Calculated properties

## tetragonal AgMg<sub>2</sub>AlTe<sub>4</sub> [I-42m, #121], at 1.5 GPa
hybrid DFT (HSE06) results
average volume per atom: 31 Å3/atom

## hexagonal boron trichloride [P6<sub>3</sub>/m, #176], at 4 GPa
HSE06+D3 results
remark: without LO-TO splitting
maximum zone-center phonon frequency (no LO-TO splitting): 965 1/cm

## triclinic KICl [P1, #1]
PBEsol+D3(BJ) results
remark: doubtful: it includes the strain energy of another functional's geometry
alloy formation enthalpy from the C2/m parent compounds KCl<sub>2</sub> and KI<sub>2</sub>: -15.18 meV/atom

## cubic Ni<sub>4</sub>Al<sub>3</sub>Ge [Im-3m, #229]
DFT-LDA results
speed of sound (shear waves, polycrystal): 3.160 km/s
Debye temperature (elastic): 467.8 K

## InGaAsP [P-4m2], +0.75% uniaxial strain along [001]
DFT-LDA results
remark: doubtful: the gap is so narrow that the bands may be crossed or inverted
calculated E<sub>g</sub>: 0.1 eV

## tetragonal MoNi<sub>6</sub>In [P4/mmm, #123]
PET-OMat-S (machine-learned potential) results
E<sub>f</sub>: -0.1 eV per atom

## orthorhombic Zn<sub>3</sub>Se<sub>2</sub>Te [Imm2, #44], +1.5% biaxial strain in the (001) plane
LC-ωPBE results
calculated E<sub>g</sub>: 6.6 eV

## LiNbTe2 [P63/mmc]
DFT (r2SCAN) results
average electron effective mass: 0.52 mₑ